Calculated properties

Formula, Symmetry, Case, Theory, Remark, Result
InP (indium phosphide), "F-43m, no. 216", "(111) intrinsic stacking fault, compressed by 3% perpendicular to the plane, with the work term for that constant stress included", PBEsol on r2SCAN geometries, not checked against measurements, fault energy per unit area 27.3 mJ/m²
the I2 stacking fault on (0001) in a random hcp Ru0.667Ir0.333 alloy, -, without segregation, RPBE on r2SCAN geometries, the same calculation in r2SCAN missed its lab check, γ_SF 370 mJ/m²
Ge (germanium), "Fd-3m, no. 227", "coherent twin boundary with (111) as the twin plane, ε_⊥ = +3% (tension positive), energies as enthalpies at the resulting constant normal stress", PBEsol on r2SCAN geometries, not checked against measurements, fault energy per unit area 30.0 mJ/m²
BAs (boron arsenide), "F-43m, no. 216", "(110) antiphase boundary, after shear displacement parallel to the boundary plane, starting from the ideal structure", PBEsol on r2SCAN geometries, not checked against measurements, fault energy per unit area 284 mJ/m²
GaSb, F-43m, "coherent twin boundary on (111), a rotation twin, under 3% tensile strain along the plane's normal, counting the work against that constant stress", LDA on r2SCAN geometries, not checked against measurements, fault energy per unit area 18.7 mJ/m²
CdS (cadmium sulfide), "F-43m, no. 216", "coherent twin boundary with (111) as the twin plane, rotation twin", r²SCAN, not checked against measurements, fault energy per unit area -5.8 mJ/m²; unrelaxed fault energy -5.8 mJ/m²
ZnS, F-43m, "intrinsic stacking fault on (111), with 2×10²⁰ free electrons per cm³", PBEsol on r2SCAN geometries, not checked against measurements, fault energy per unit area 14.6 mJ/m²
ZnSe (zinc selenide), "F-43m, no. 216", "(110) antiphase boundary, offset in-plane from the ideal structure, free-hole density n_h = 10×10²⁰/cm³", HSE06 on r2SCAN geometries, not checked against measurements; the cell has little or no gap, fault energy per unit area 1556 mJ/m²
RuSi (ruthenium monosilicide), "Pm-3m, no. 221", "(110) antiphase boundary, fault vector 1/2[1-11], slid laterally off the ideal configuration", r²SCAN, this method missed its lab check, fault energy per unit area 262 mJ/m²
Re (rhenium), "P63/mmc, no. 194", "(0001) intrinsic stacking fault with ...ABABCACA... stacking, compressed by 3% perpendicular to the plane, with the work term for that constant stress included", PBEsol on r2SCAN geometries, not checked against measurements, fault energy per unit area 243 mJ/m²
GaP (gallium phosphide), "F-43m, no. 216", "(110) antiphase boundary, offset in-plane from the ideal structure, free-hole density n_h = 2×10²⁰/cm³", r²SCAN, not checked against measurements, fault energy per unit area 546 mJ/m²
ZnO (zinc oxide), "P63mc, no. 186", (11-20) inversion domain boundary with the IDB* structure, LDA on r2SCAN geometries, not checked against measurements, fault energy per unit area 218 mJ/m²